Calculated properties

In2PdLa [Cmcm, No. 63]
functional: r²SCAN
density ρ: 8.27 g/cm^3
signed distance to the hull of all other phases (positive above): 5 meV/atom
cohesion energy: 3.98 eV per atom
density of states at the Fermi level: 0.79 per eV per atom

PdAsSe [Pca21]
functional: r²SCAN
density ρ: 7.46 g/cm^3
signed distance to the hull of all other phases (positive above): -44 meV/atom
cohesion energy: 3.55 eV per atom
density of states at the Fermi level: 0.55 per eV per atom
experiment: PdAsSe (kalungaite, Pa-3): density 7.59 g/cm³ (calculated from X-ray cell, natural mineral)

O_3c vacancy with one Y neighbor in HfO2 under Δμ(O) = −2 eV
functional: VASP (PBEsol, Makov-Payne)
thermodynamic trap depth for the first electron: 1.30 eV
relaxation energy for the first trapped electron: 1.02 eV
binding energy E_b: 0.765 eV

GaSb:Be (N_Be = 10^18.4 cm⁻³, T_growth = 630 °C, anion share = 0.7)
functional: our DFT code (r2SCAN)
log10 hole carrier concentration (cm-3): 18.44
acceptor depth: 0.00997 eV
log₁₀ of the concentration of compensating charges in cm⁻³: 12.81
dopant supersaturation: -0.758 eV

ordered Ba1.5Sr0.5MgTeO6 [R3m, No. 160]
functional: HSE
calculated energy gap: 4.21 eV

ZrBaRa2O5 [P4/mmm, No. 123]
functional: r²SCAN
density ρ: 7.43 g/cm^3
signed distance to the hull of all other phases (positive above): 23 meV/atom
cohesion energy: 5.89 eV per atom

Cu2O:Mg (N_Mg = 10^18 cm⁻³, T_growth = 700 °C, anion share = 1)
functional: our DFT code (r2SCAN)
log10 hole carrier concentration (cm-3): 19.39

K2NiAs2 [Cmcm]
functional: r²SCAN
formation energy: -0.53 eV per atom